DFT results

Q: What does r2SCAN+rVV10 give for In9SnTe6 (space group I4/m, #87)?
A: The degree of elongation of the equilibrium particle shape is 1, the Wulff shape flatness is 1.07, the area-averaged γ of the equilibrium crystal shape (ECS) is 0.355 J/m2, the formation energy of a 5 nm nanoparticle is -0.155 eV per atom and the sphericity of the equilibrium crystal shape is 0.95.